PBE run on La2ZnHg in Fm-3m finished: formation energy = -0.39 eV per atom
PBEsol run on ordered CdSe0.5Te0.5 (100) in P4/nmm, film 4.2 angstroms in thickness finished: electron affinity = 4.14 eV
PBE run on Al2BAs3 in P3m1 finished: volume = 20.4 Å³ per atom
PBE+D3(BJ) run on platinum disulfide (PtS2) in P-3m1, 2D sheet, 2-layer slab finished: lowest optical phonon at the zone centre (negative if imaginary) = 31.45 cm⁻¹